| formula | symmetry | method | shear modulus [GPa] | Young's modulus [GPa] |
|---|---|---|---|---|
| cubic ReRu3Si4 | Im-3m | r2SCAN | 111 | 295 |
| tetragonal Al2SbAs | I-42d | r2SCAN+rVV10 | 38 | 95 |
| rhombohedral TaMoNiBe3 | R3m | r2SCAN | 121 | 303 |
| triclinic Cs2AgTaTe4 | P-1 | r2SCAN+rVV10 | 8 | 21 |
| orthorhombic VB4 | Pnnm | r2SCAN | 245 | 544 |
| tetragonal TlPS4 | I-4 | r2SCAN+rVV10 | 13 | 33 |
| orthorhombic Mg3Te2I2 | Pmn21 | r2SCAN+rVV10 | 9 | 22 |
| monoclinic Pt2Ga2O7 | C2/m | r2SCAN | 39 | 101 |
| orthorhombic Ti2CuAl5 | Pmmm | PBEsol | 88 | 213 |
| Ba3CdCo2O6 | C2 | r2SCAN+U | 27 | 73 |
| Li5Al10Nb3V2N20 | P21 | r2SCAN | 79 | 200 |
| CuBeF4 | C2/c | r2SCAN+U | 28 | 70 |